Q: What does PBEsol + Landauer transport give for Ru substituting for Al at the Σ5 (310)[001] symmetric tilt grain boundary in L12 Al3Sc (0.95 solute atoms per nm²) (remark: the same calculation in r2SCAN missed its lab check on pure metals' clean boundaries; may not be converged)?
A: The specific resistance added to the clean boundary's is 0.040 fΩ m², the specific resistance is 1.80 fΩ m², the mean electron reflection probability is 51.1 % and the Landauer conductance per area is 0.2839 ×10¹⁵ S/m².

Q: What does RPBE ΔSCF on r²SCAN+rVV10 geometries give for an N atom (in C9H17N2Zr; bonded to 2 C and Zr) of reacted ZrCp(NMe2)3 (split into C9H17N2Zr (on Si and Ti) and C2H6N (on Ti)) on bare C54-TiSi2(001) (coverage 0.64 per nm²) (remark: not checked against measurements; the thin slab distorts; the surface is metastable, as it has a lower form; other products may be lower)?
A: The core-level N 1s binding-energy shift (relative to N bonded to 2 C and Zr in gaseous ZrCp(NMe2)3, a mean over 3 such atoms, after adding the adsorbate-free surface's work function) is -1.25 eV.

Q: What does a mean-field microkinetic model on r²SCAN+rVV10//rev-vdW-DF2 (worse than guessing on published processes) give for thermal ALD of Cu on Cu(111) from [Cu(Me-amd)]2, then B2H6 (doses: 10 Pa for 2 s then 100 Pa for 10 s, with 5 s purges, Me-amd: N,N'-dimethylacetamidinate) (remark: this model missed its lab check; the precursor already loosens a ligand as it lands; the model has no sink for the precursor's carbon, so any that stays limits growth; unlimited, CVD-like growth from an endless supply of gas, with solid BN favoured)?
A: The net Cu growth per cycle (300 °C) is 33000 atoms/nm².

Q: What does r²SCAN+rVV10 give for the band of the torsion of CH3 bonded to N (mixed with the W-N stretch of N bonded to two C and two W; one mode per cell) at the reacting site after the step SiMe3(NMe2) → SiMe3* + NMe2* on W(110), with half a layer of O in threefold hollows (2×1) (1.1 nm² cell) (remark: not checked against measurements; the product may have lower forms; less sure, as it couples to atoms that were held)?
A: The infrared intensity (per cell, field normal to the surface) is 1.0 km/mol.

Q: What does ωB97X-D3(BJ) give for gaseous Hf(CH3O)(NH2)3?
A: The dipole moment is 0.53 D.

Q: What does ωB97M-V//r²SCAN+rVV10 give for the reaction Sn(CH3COO)* + F* + CH3COOH(g) → Sn(CH3COO)2* + HF(g) at a top Sn atom (originally bonded to 6 F) on (001) facet of SnF4 (surface unit cell of 1.65 nm²) (remark: not checked against measurements)?
A: The reaction energy of the ligand's uptake is 0.00 eV.

Q: What does r2SCAN give for an In atom (bonded to 4 O; to 5 O without the defect; 2.49 Å from the defect) at interstitial H (charge +1; as a hydroxyl; nearest metals In at 2.5 Å, Ga at 2.6 Å, Zn at 2.6 Å, In at 2.6 Å and In at 2.7 Å) in In-Ga-Zn oxide (amorphous, 3:1:1 metal atomic ratio) (remark: not checked against measurements; a learned potential made the glass; without the cell's charged background, about 0.2 eV higher per unit of positive charge; with the core hole its sign may differ)?
A: The initial-state In 1s binding-energy shift (relative to its element's mean in the defect-free film) is 0.35 eV and the initial-state In 1s binding-energy shift (relative to the same atom without the defect) is 0.11 eV.

Q: What does r2SCAN give for GaSb in F-43m (in tension along [100], other stresses relaxed)?
A: The volume change (at 15% tensile strain) is 7.8 %, the volume change (at 17.5% tensile strain) is 9.3 %, the volume change (at 20% tensile strain) is 11.0 %, the volume change (at 22.5% tensile strain) is 12.2 %, the volume change (at 25% tensile strain) is 13.4 % and the volume change (at 27.5% tensile strain) is 14.6 %.

Q: What does RPBE ΔSCF on r²SCAN+rVV10 geometries give for a C atom (in C6H18N3Sn; bonded to 3 H and N; one of 6 alike) of reacted Sn(NMe2)4 (split into C6H18N3Sn (on Ni and Si) and C2H6N (on Si)) on NiSi(010) (clean surface, Pnma indexing, b = shortest axis) (adsorbed at an areal density of 0.44/nm²) (remark: its lab check passed, but had no case like this; the thin slab distorts; the surface is metastable, as it has a lower form; other products may be lower)?
A: The core-level C 1s binding energy (from the Fermi level, calibrated to one measured line) is 285.60 eV.

Task: estimate the HSE06 ΔSCF on r²SCAN+rVV10 geometries result for a surface F atom (bonded to Al; 0.1 Å below the adsorbate-free surface's top heavy atom; F-Al 1.67 Å; one of 3 alike) beside intact adsorbed SiMe3Cl on AlN(0001), with three F for every four top Al atoms (coverage 1.00 per nm²) (remark: its lab check passed, but had no case like this; the slab has an unscreened polarization field; the slab's own field lowers the top's lines by roughly 0.55 eV against the substrate's; at best metastable, as a reacted form is lower; a bond of the surface opens).
Answer: core-level F 1s binding energy (from the vacuum level of the adsorbate-free surface, calibrated to one measured line) 690.39 eV

Task: estimate the r²SCAN+rVV10//rev-vdW-DF2 result for the reaction Cu(hfac)(cod)* → Cu(CF3C(O)CC(CF3)O)(cod)* + H* on Al/Cu-terminated η2-CuAl(001) (axes b < c < a) (cod: 1,5-cyclooctadiene, hfac: hexafluoroacetylacetonate) (remark: the same calculation in rev-vdW-DF2 missed its lab check; it probably has a faster way to split).
Answer: energy of the transition state relative to the gas-phase reactant -1.08 eV

Task: estimate the harmonic transition-state theory on rev-vdW-DF2 result for the reaction Cu(hfac)(cod)* → Cu(cyclo[CCH2CH2CHCHCH2CH2CH])(hfac)* + H* on Al-terminated θ-CuAl2(001) precovered with 21.9 Cu per nm² (1.83 nm² cell, cod: 1,5-cyclooctadiene, hfac: hexafluoroacetylacetonate) (remark: this method missed its lab check on clean surfaces' barriers; the surface itself rearranges; counts from the reactant's rearranged layer; the layer is metastable; may be too fast, as any rise to the separated fragments isn't counted).
Answer: log10 of the reaction probability per collision from the gas (300 °C) 0.0